Computed values

crystal & space group & case & experiment & method & phonon-limited resistivity at 300 K [μΩ cm] \\
\hline
BaRhSi2 & R-3m & - & - & r²SCAN & 57 \\
NbO-type tungsten mononitride & - & -1% biaxial strain in the (001) plane & - & GGA-PBEsol & 15 \\
titanium germanide (TiGe) & P6_3/mmc & - & TiGe (Pnma): resistivity 152.2 μΩ cm (298 K) & r²SCAN & 21 \\
BaZn2GeAl & I4mm & on the lattice of BaZn2GeSi & - & GGA-PBEsol & 24 \\